Simulation summary

- Al substituting for Si at the Σ9 (221)[1-10] symmetric tilt grain boundary in fluorite CoSi2, Si substitutional site, 0.2 Å off the boundary plane, 1 solute/1.27 nm²: r²SCAN (remark: not checked against measurements) segregation energy E_seg (zero: solute substituting in bulk CoSi2, negative: bound) 0.04 eV
- Si-site Co at the coincidence heterointerface of CoSi2(111) (Si termination) with TaN(0001) (WC prototype, N termination), antisite substitution for Si at a distance of 2.9 Å from the interface plane, one antisite per 0.86 nm², 7:12 surface-cell coincidence, 10.9° rotation, strain on TaN -2.2% and -2.2%: r²SCAN (remark: not checked against measurements; an idealized interface, with no sites tried inside the TaN; a lower structure may exist; the clean interface may be only metastable; the antisite atom relaxes over 1 Å off that site) segregation energy E_seg (zero: solute substituting in bulk CoSi2, negative: bound) -0.08 eV
- atom of boron in place of silicon at the coincidence boundary between the Si-terminated (111) face of CoSi2 and (0001)-oriented β-Si3N4, area per solute 0.49 nm², supercell with 4:1 surface cells, rotation angle 0°, in-plane strains in Si3N4 of -1.2% and -1.2%: PBEsol (remark: not checked against measurements; an idealized interface, with no sites tried inside the Si3N4) lowest segregation energy, referenced to a substitutional site in bulk CoSi2 (negative values favour segregation) -0.96 eV
- Cl substituting for Co at the coincidence interface of Si-terminated CoSi2(111) with Si-terminated 3C-SiC(111), area per solute 1.10 nm², supercell with 9:13 surface cells, rotation angle 13.9°, in-plane strains in SiC of 1.5% and 1.5%: RPBE (remark: not checked against measurements; an idealized interface, with no sites tried inside the SiC; a lower, rearranged form isn't counted) lowest segregation energy, referenced to a substitutional site in bulk CoSi2 (negative values favour segregation) -0.90 eV